When Ti5In(0 1 0) (space group Amm2, no. 38) (thickness t = 7.3 Å) is calculated with r2SCAN, the mean NN distance is 2.721 Å, the slab thickness d between the centres of the outermost atoms is 6.120 Å and the shortest interatomic distance d_min is 2.643 Å.
We ran PBEsol on Sr2UCu2S5(0 1 0) (space group C2/m, no. 12) (thickness t = 7.8 Å) and found that its mean NN distance is 2.419 Å, its slab thickness d between the centres of the outermost atoms is 6.950 Å and its shortest interatomic distance d_min is 2.187 Å.